{"formula": "the gas-phase reaction GaBr3(thf) → GaBr3 + THF", "case": "thf: tetrahydrofuran", "xc": "PBE0-D3(BJ)", "remark": "this method missed its lab check", "reaction enthalpy for bond cleavage at 298 K [kJ mol⁻¹]": 102.3, "ΔS_rxn at 298 K and 1 bar [J/(mol K)]": 164}
{"formula": "GaN (P63mc) with Se on 2.78% of the N sites (1.2×10²¹ cm⁻³)", "case": "periodic array of neutral dopants, at the undoped r2SCAN lattice, no spin-orbit coupling", "xc": "HSE06 on r²SCAN geometries", "remark": "not checked against measurements", "M_rms·V_cell for dopant scattering of electrons (q = 0.61 Å⁻¹, states 1.21 eV from Ec) [eV Å³]": 66}
{"formula": "Nb-doped Σ3 (111)[1-10] symmetric tilt grain boundary in bcc Mo", "case": "Γ = 1/0.69 atoms/nm²", "xc": "GGA-PBEsol", "remark": "only its sign in r2SCAN was checked against measurements", "free-surface minus interface segregation energy per solute atom (Rice-Wang, negative = embrittling), with the most stable site on either fracture surface [eV]": -0.08}
{"formula": "gaseous CoCl2(OH2)", "case": "name: aquadichlorocobalt", "xc": "binary-encounter-Bethe (BEB) theory on Hartree-Fock orbitals with an ωB97M-V threshold", "remark": "not checked against measurements; Hartree-Fock's electronic state may differ from DFT's", "⟨σ_ion v⟩ for Maxwellian electrons at kT_e = 2 eV [m³/s]": 3e-16, "⟨σ_ion v⟩ for Maxwellian electrons at kT_e = 3 eV [m³/s]": 2.5e-15, "⟨σ_ion v⟩ for Maxwellian electrons at kT_e = 5 eV [m³/s]": 1.6e-14, "⟨σ_ion v⟩ for Maxwellian electrons at kT_e = 10 eV [m³/s]": 8.3e-14}
{"formula": "gallium-doped TiO2 anatase with interstitial hydrogen (1 Ga in place of Ti and 1 H_int in 8 formula units)", "case": "most stable configuration found, fully relaxed cell, P1 symmetry, ideal anatase axes with a ≤ b", "xc": "LDA", "remark": "the same calculation in r2SCAN+rVV10 missed its lab check", "soft-mode frequency along the a axis [cm^-1]": 257, "soft-mode frequency along the b axis [cm^-1]": 159, "soft-mode frequency (E ∥ c) [cm^-1]": 318, "a-axis soft-mode contribution normalized to the a-axis ionic dielectric constant": 0.42, "soft-mode fraction of the ionic dielectric tensor component ε_ion,bb": 0.14, "proportion of the ionic dielectric response along c arising from the soft phonon": 0.26}
{"formula": "the gas-phase reaction BEtCl2 → BHCl2 + C2H4", "xc": "transition-state theory on ωB97M(2)//PBE0-D3(BJ)", "remark": "not checked against measurements", "common logarithm of the unimolecular rate coefficient in the high-pressure limit (s⁻¹), 200 °C": -8.3, "common logarithm of the unimolecular rate coefficient in the high-pressure limit (s⁻¹), 300 °C": -4.6, "common logarithm of the unimolecular rate coefficient in the high-pressure limit (s⁻¹), 400 °C": -2.0}
{"formula": "alpha-Sb2Te3", "case": "P on the Te site (PTe), Wyckoff position 6c, coordinated by 3 Sb at an average distance of 3.00 Å", "xc": "r²SCAN+rVV10 with HSE06 band edges + a hydrogenic model with r²SCAN's band mass", "remark": "an unsure finite-size correction; spin-orbit coupling matters here, and is left out; this method missed its lab check", "(0/-1) thermodynamic transition level above the valence band edge [eV]": 0.00, "(0/-1) thermodynamic transition level below the conduction band edge [eV]": 0.43}
{"formula": "gaseous SiH3(CH2SiMe3)", "case": "name: (trimethylsilylmethyl)silane", "xc": "binary-encounter-Bethe (BEB) theory on Hartree-Fock orbitals with an ωB97M-V threshold", "remark": "not checked against measurements", "⟨σ_ion v⟩ for Maxwellian electrons at kT_e = 2 eV [m³/s]": 3.1e-16, "⟨σ_ion v⟩ for Maxwellian electrons at kT_e = 3 eV [m³/s]": 3e-15, "⟨σ_ion v⟩ for Maxwellian electrons at kT_e = 5 eV [m³/s]": 2.3e-14, "⟨σ_ion v⟩ for Maxwellian electrons at kT_e = 10 eV [m³/s]": 1.3e-13}
{"formula": "amorphous Si3N4, surface groups: 4.3 NH2/nm² + 4.3 NH/nm²", "case": "reaction N-H* + MoCl5 → N-MoCl4* + HCl at a full inhibitor layer of pinacolborane (bound by HBpin + H* → BC6H12O2* + H2; 1.7 per nm²), surface cell area 1.16 nm²", "xc": "HSE06-D3(BJ)//r²SCAN+rVV10", "remark": "not checked against measurements; its edge-sharing tetrahedra may be unusually reactive; its electronic state is in doubt; one patch of a glass that a learned potential made; the slab has a lower form", "reaction barrier from the adsorbed state [eV]": 0.93}
{"formula": "an isolated pair of neutral Mn and Zr atoms", "case": "lowest electronic state found, spin-unrestricted", "xc": "scalar-relativistic ωB97M-V", "remark": "unlike r2SCAN's", "twice the total spin projection (2S_z) at 0.3 Å": 1}
{"formula": "Al", "sg": "Fm-3m", "case": "Mn-H pair (Mn on Al's site and interstitial H), 108-site supercell, 4.36 Å apart, sharing 1 host neighbour, H beside 4 Al", "xc": "r²SCAN", "remark": "not checked against measurements", "Eb (positive if bound) [eV]": -0.004}
{"formula": "reaction AlH3(N(CH3)3)* → AlH2(N(CH3)3)* + H* on Al-terminated RuAl(100) precovered with 1.9 tmm per nm²", "case": "1.07 nm² cell, tmm: trimethylenemethane", "xc": "harmonic transition-state theory on optB88-vdW//rev-vdW-DF2", "remark": "the same calculation in rev-vdW-DF2 missed its lab check on clean surfaces' barriers; may be too fast, as any rise to the separated fragments isn't counted", "log10 of the forward rate constant in s⁻¹ at 200 °C": 3.5, "log10 of the forward rate constant in s⁻¹ at 300 °C": 5.2, "log10 of the forward rate constant in s⁻¹ at 400 °C": 6.4, "log10 of the reactive uptake coefficient at 300 °C, excluding site blocking by the layer": 0.0}
{"formula": "PbTaS2", "sg": "No. 194", "case": "after r2SCAN structural relaxation", "xc": "PBEsol + Boltzmann transport with a constant mean free path", "remark": "the same calculation in r2SCAN missed its lab check; may not be converged; so anisotropic that a polycrystal's value can lie far from the mean", "Hall carrier density at 295 K from the absolute value of the average Hall coefficient [×10²² cm⁻³]": 0.715, "μ_Hall/ℓ (T = 295 K, MFP ℓ in nm) [cm² V⁻¹ s⁻¹]": 4.17}
{"formula": "gas-phase reaction W(NtBu)2(OiPr)2 → W(NtBu)2(OiPr) + OiPr", "xc": "PBE0-D3(BJ)", "remark": "not checked against measurements", "reaction enthalpy for bond cleavage at 298 K [kJ mol⁻¹]": 419.6, "ΔS_rxn at 298 K and 1 bar [J/(mol K)]": 216}
{"formula": "Cu(111) with an adatom", "case": "reaction Cu* + 2 CH3COOH(g) → Cu(CH3COO)2(g) + H2(g) at the added Cu atom (originally bonded to 3 Cu), 1.37 nm² supercell", "xc": "RPBE//r²SCAN+rVV10", "remark": "not checked against measurements", "total reaction energy per atom removed [eV]": 0.74}
{"formula": "substitutional Cl on the O site in amorphous In-Zn-O (In:Zn = 1:1)", "case": "averaged across sites, EF at the CBM, relative to half the Cl2 and half the O2 energies", "xc": "r²SCAN", "remark": "a learned potential made the glass; not checked against measurements; some sites trap no further electrons", "formation energy at charge +1 [eV]": 1.05}
{"formula": "6-cation-layer unsupported (101) slab of polar Pmn2_1 HfO2", "case": "hkl for a 3.4 × 5.1 × 3.8 Å cell, adsorbate-free, P+ and P− faces assigned as cut", "xc": "PBEsol on r²SCAN+rVV10 geometries", "remark": "not checked against measurements", "polymorph energy of the bulk from which the slab was cut, measured from the monoclinic (P21/c) bulk [meV per cation]": 115.1}
{"formula": "a-InGaZnO (In:Ga:Zn = 2:2:1)", "case": "In atom (bonded to 6 O; to 5 O without the defect; 3.00 Å from the defect) at interstitial H (charge -1; as a hydroxyl; nearest metals In at 2.6 Å, Ga at 2.7 Å, In at 2.8 Å, In at 2.9 Å and In at 2.9 Å)", "xc": "r²SCAN", "remark": "not checked against measurements; a learned potential made the glass; the structure isn't a minimum in HSE06; metals trap two of the electrons, and in HSE06 such forms are almost never as stable as charge +1; includes a lasting rearrangement of the glass; without the cell's charged background, about 0.2 eV higher per unit of positive charge; with the core hole its sign may differ", "In 1s XPS binding energy shift (initial-state approximation) referenced to the mean of all In sites in the defect-free film [eV]": 0.04, "In 1s binding energy shift in the initial-state approximation, relative to the same atom without the defect [eV]": 0.01}
{"formula": "Si-N cleavage reaction in the SiN_x wet etch by aqueous NH3 (model cluster Si(NH2)2F-NHSiH3)", "case": "1 M etchant, 3 more waters treated explicitly, associative channel", "xc": "ωB97M-V/C-PCM//B3LYP-D4", "remark": "this method missed its lab check", "Gibbs free energy of the reactant complex relative to the separated reactants at 25 °C [kJ mol⁻¹]": 29.7, "G_rel of the 1st intermediate (adduct, T = 25 °C, referenced to separated reactants) [kJ mol⁻¹]": 32.9, "Gibbs energy ΔG of transition state 2 (transfer of hydrogen) relative to the infinitely separated reactants at 25 °C [kJ mol⁻¹]": 33.6, "Gibbs free energy of the second intermediate (adduct) relative to the separated reactants at 25 °C [kJ mol⁻¹]": -14.6, "free-energy change at 25 °C on going from the isolated reactants to the third transition state (formation of the Si-N bond) [kJ mol⁻¹]": 50.6, "G_rel of the 3rd intermediate (adduct, T = 25 °C, zero at isolated reactants) [kJ mol⁻¹]": 41.1}
{"formula": "wurtzite-type CoO(0001) surface with a bridging OH coverage of 5.7 nm⁻² (model of the native oxide of Co)", "case": "reaction O-H* + Hf(NMe2)4 → O-Hf(NMe2)3* + HNMe2 (Hf(NMe2)4 = tetrakis(dimethylamido)hafnium) at a full inhibitor layer of acetic acid (bound by AcOH + OH* → C2H3O2* + H2O; 5.7 per nm²), less one molecule per cell,, lateral cell area 1.40 nm², under 10 Pa of gas", "xc": "transition-state theory on rev-vdW-DF2//r²SCAN+rVV10", "remark": "not checked against measurements; this method nearly closes the oxide's gap; with estimated vibrations", "log10 of the net turnover frequency in s⁻¹ at 150 °C, neglecting competing reactions": -16.3, "log10 of the net turnover frequency in s⁻¹ at 250 °C, neglecting competing reactions": -14.6, "log10 of the net turnover frequency in s⁻¹ at 350 °C, neglecting competing reactions": -13.4}
{"formula": "MoO2(NH2)Cl2 adsorbed on the Mo/N-terminated (001) surface of β-Mo2N", "xc": "rev-vdW-DF2", "remark": "this method missed its lab check", "formation energy referenced to solid Mo and gas-phase HCl, NH3, H2O and H2 [eV]": -6.28}
{"formula": "Cu2O(100) with 5.6×10¹⁴ cm⁻² bridging OH (copper native oxide model)", "case": "reaction Ru(EtCp)2 → C14H17Ru* + H* (by C-H scission, and then H2O leaves to the gas; Ru(EtCp)2 = bis(ethylcyclopentadienyl)ruthenium) at a full inhibitor layer of bis(dimethylamino)dimethylsilane (bound by SiMe2(NMe2)2 + H* → SiC4H12N* + C2H7N; 1.4 per nm²), surface cell area 1.43 nm²", "xc": "r²SCAN+rVV10", "length of the reacting H–O bond in the transition-state structure [Å]": 1.31, "length of the reacting C–Cu bond in the transition-state structure [Å]": 1.96, "length of the reacting C–H bond in the transition-state structure [Å]": 1.37, "length of the reacting O–Cu bond in the transition-state structure [Å]": 2.68}
{"formula": "CH3COOH adsorbed on bare Co(0001)", "case": "molecularly adsorbed at 1.19 per nm²", "xc": "rev-vdW-DF2", "closest bonding distance of adsorbate O to surface Co [Å]": 2.03}
{"formula": "H_i in a melt-quenched a-InGaZnO4 model, dT/dt = -270 K/ps during the quench", "xc": "r²SCAN", "remark": "a learned potential made the glass; the activation energy is too high, to judge by measurements", "standard deviation over samples of the barrier to long-range migration out of the deepest site, charge state +1 [eV]": 0.17}
{"formula": "pristine ruthenium (0001) substrate", "case": "C atom (bonded to H, C and S, and to Ru of the surface; one of 2 alike) of intact adsorbed thiophene, θ = 0.99 nm⁻²", "xc": "PBEsol ΔSCF on r²SCAN+rVV10 geometries", "remark": "its lab check passed, but had no case like this; at best metastable, as a reacted form is lower", "binding energy of the C 1s photoemission line (zero at the Fermi level, calibrated using one measured line) [eV]": 284.57}
{"formula": "otherwise H-passivated Si(001)-2×1 surface", "case": "reaction GeCl4(g) → GeCl3* + Cl* (dissociative adsorption) at the two atoms of one dimer (bare Ge and bare Ge), 2.36 nm² supercell", "xc": "RPBE//r²SCAN+rVV10", "remark": "not checked against measurements", "adsorption energy prior to reaction, negative for binding [eV]": 0.21, "reaction energy relative to the separated reactants [eV]": -1.40}
{"formula": "dissociation of adsorbed SiF3N(CH3)2 into adsorbed N(CH3)2 and SiF3 on the Si-terminated (112) surface of tetragonal WSi2", "xc": "rev-vdW-DF2", "remark": "not checked against measurements", "ΔE of reaction with adsorbates at infinite separation [eV]": -0.67}
{"formula": "alpha-quartz SiO2", "case": "P on the Si site (PSi), M_tot = 1 μ_B at q = 0, M_tot = 0 μ_B at q = -1, metastable state at q = 0", "xc": "r²SCAN", "remark": "one charge is never the lowest (negative U); one vibration describes it poorly; such barriers missed their lab check, and real ones can be far lower", "classical electron trapping barrier from configuration-coordinate potential energy curves, defect charge 0 before capture [eV]": 0.02, "Marcus-theory energy barrier to electron capture, initial charge 0 [eV]": 0.04, "classical hole capture barrier at charge -1 from the configuration coordinate diagram [eV]": 0.93, "nonradiative hole capture barrier in the Marcus approximation, charge state -1 before capture [eV]": 0.28}
{"formula": "the gas-phase dissociative electron attachment e⁻ + WCl5(NCMe) → WCl5⁻ + MeCN", "case": "NCMe: acetonitrile", "xc": "r²SCAN-D4//ωB97X-D3(BJ)", "remark": "not checked against measurements", "0 K thermochemical threshold energy [eV]": -2.27}
{"formula": "the gas-phase dissociation TeH(NCO) → Te(NCO) + H", "xc": "r²SCAN-D4//ωB97X-D3(BJ)", "remark": "not checked against measurements", "BDE at 0 K [eV]": 2.52}
{"formula": "interstitial H in amorphous In-Ga-Zn-O with an In:Ga:Zn atomic ratio of 2:1:1", "case": "-1 charge, hydroxyl H on an O linked to Zn at 2.09 Å and In at 2.32, 2.33 Å, next O at 1.72 Å from H", "xc": "r²SCAN", "remark": "a learned potential made the glass; this method's wavenumbers just missed their lab check", "O-H stretching frequency in the harmonic approximation [cm^-1]": 3215, "bond length d(O-H) [Å]": 0.990, "Bader charge of H [e]": 0.60}
{"formula": "gas-phase reaction Sb(NCO)3 → Sb(NCO)2 + NCO", "xc": "a collision-limit estimate on ωB97M-V//PBE0-D3(BJ)", "remark": "not checked against measurements", "upper bound on log10(k∞/s⁻¹) at 200 °C": -17.8, "upper bound on log10(k∞/s⁻¹) at 300 °C": -11.5, "upper bound on log10(k∞/s⁻¹) at 400 °C": -7.0}